Formula & Symmetry & Theory & Remark & ΔH_mix relative to Au4AgGa (Cmmm) and Au4AgIn (Cmmm) [meV/atom] \\
\hline
Au8Ag2InGa & #12 & GAM & doubtful: it includes the strain energy of another functional's geometry & 3.243 \\